melilite-type Be2Er2GeO7 by r²SCANh, of the electrons alone, at long wavelengths → n_max − n_min 0.036, n 1.846